Calculated properties

We ran rev-vdW-DF2 on Ir(hfac)(CO)2 adsorbed on Ir(111) precovered with 6.2 CH3 per nm² (1.61 nm² cell, hfac: hexafluoroacetylacetonate) and found that its longest C-F bond length in the adsorbate is 1.36 Å.